Calculated properties

Sr2AlNbO6 in Fm-3m, +3% uniaxial strain along [111] by r2SCAN -> E_strain 9.917 meV per atom, σ_uniaxial (tensile > 0) 8.878 GPa